compound, symmetry, case, method, remark, result
L12 Ag₃Au, Pm3̄m, -, PW91, -, N(E) within ~0.4 eV of E_F 0.282 states/eV per atom
copper chromium diselenide (CuCrSe₂), R3m, "V_Cr× center, supercell size: 28 atoms", LDA, -, N(E) within ~0.4 eV of E_F 0.342 states/eV per atom; spin polarisation of the electronic states near the Fermi level 54.62 %; total spin magnetic moment of the cell 15.45 μB; maximum local spin moment 2.525 μB
Ga5AsSb4, R3m, -, r2SCAN, doubtful, N(E) within ~0.4 eV of E_F 0.026 states/eV per atom
MnPtSb, F-43m, "neutral Pt-on-Sb antisite, 24-atom cell", r2SCAN, -, N(E) within ~0.4 eV of E_F 0.338 states/eV per atom; spin polarisation of the electronic states near the Fermi level 16.08 %; total spin magnetic moment of the cell 33.27 μB; maximum local spin moment 4.135 μB
Fe₃Mo₃N, Fd3̄m, "Moᵢ× center, supercell size: 28 atoms", r²SCAN+rVV10, not the ground state, N(E) within ~0.4 eV of E_F 0.726 states/eV per atom; spin polarisation of the electronic states near the Fermi level -3.79 %; total spin magnetic moment of the cell 24.51 μB; maximum local spin moment 2.451 μB
Cr₃N₄Ta₃W₂, P4mm, "C_N center (next to 5 Ta and 1 W), 25% C substitution", PBE, -, N(E) within ~0.4 eV of E_F 0.402 states/eV per atom
ordered W₀.₅Mo₀.₅Si₂, Cmme, -, PBE, -, N(E) within ~0.4 eV of E_F 0.120 states/eV per atom
Mg4Ag5Cd, P4/mmm, -, PBE, -, N(E) within ~0.4 eV of E_F 0.283 states/eV per atom